Computed values

ordered BaSi0.25Ge0.75 in Cm by MACE-MPA-0 (machine-learned potential) → V/N 33 Å³ per atom
Ta6Al7 in R-3m, -2% uniaxial strain along [11-20] by r2SCAN → lattice constant c 27.77 Å, density 10.24 g/cc, average nearest-neighbor distance 2.621 Å, shortest bond length from Al to its first coordination sphere 2.480 Å, longest Al–neighbour distance in the first coordination sphere 3.056 Å, average Poisson strain 0.481 %
In4AlP4Sb in Imm2, at 1 GPa by MGGAC → calculated minimum direct band gap 1.399 eV
NaMnSi2O6 in C2/c, spins ferromagnetic by BLYP (remark: doubtful: it includes the strain energy of another functional's geometry) → enthalpy of formation -2.4 eV per atom
magnesium aluminum phosphide (MgAl2P2) in P63/mmc, on the lattice of MgIn2P2 by HSE06 → calculated minimum direct band gap 1.741 eV
Sn2ReS3Se3 in Cm by rev-vdW-DF2 (remark: doubtful: it includes the strain energy of another functional's geometry) → enthalpy of formation -0.1 eV per atom
Ca3Lu3As2PS3 in Cm by HSE06 → enthalpy of formation -1.9 eV per atom
CoPtAg2Al4 in P4mm by HSE06 → net magnetization 0.1 μ_B/atom
ordered BeS0.5Se0.5 in I-42d, -3% biaxial strain in the (100) plane by GLLB-SC → calculated band gap 4.0 eV
Ir-Ti-Ga compound Ir2TiGa in Fm-3m by r2SCAN → calculated band gap 0.0 eV
cobalt nickel carbide (CoNiC2) in Pm by MS-B86bl → enthalpy of formation 0.6 eV per atom
Ti-Ag-Pt compound TiAg2Pt in P4/mmm by r2SCAN → net magnetization 0.4 μ_B/atom
Y2PN2 in I4/mmm by PBEsol → V/N 16 Å³ per atom
inverse perovskite Sc3InN, +1.5% uniaxial strain along [001] by mBEEF → calculated band gap 0.0 eV
Cu-Au-Sn compound Cu3AuSn6 in R-3m, -2% uniaxial strain along [0001] by PET-MAD-S 1.6 (machine-learned potential) → E_strain 1.888 meV atom⁻¹, uniaxial stress (tension positive) -1.337 GPa
Ir-Ni compound Ir2Ni in Fmmm by PBEsol+DMFT → largest screened d-shell local moment in the paramagnetic phase 0.123 μB, maximum short-time (τ = 0) d-shell moment 1.058 μB, quasiparticle mass renormalization 1.183
KNiO6I in P312 by PBEsol → V/N 14 Å³ per atom
C8H6N2S6 in P21/c, at 1.5 GPa by rVV10 → lowest zone-center optical phonon frequency (negative if imaginary) 33.01 cm^-1
YGeNO2 in Imma by TM → V/N 11 Å³ per atom
gold indium carbide (Au2In2C3) in R3m by PET-MAD-S 1.6 (machine-learned potential) (remark: without LO-TO splitting) → highest phonon wavenumber at q = 0 (without LO–TO splitting) 542 cm^-1
wurtzite zinc polonide by HSE06 → isotropic aggregate VP 3.028 km s⁻¹, transverse acoustic velocity vT in polycrystalline form 1.620 km s⁻¹, elastic-constant Debye temperature TD 169.6 K
cobalt platinum selenide (CoPtSe4) in P2/m by rVV10 → V/N 20 Å³ per atom
Pt2Ni in Cmcm by AM05 → calculated band gap 0.0 eV
SbGaBr6 in R-3 by B1WC → calculated band gap 2.2 eV